First-principles data

Task: estimate the r2SCAN result for the (001) surface of FeSi-type OsSi (P213) (4.7 Å film).
Answer: work function 5.04 eV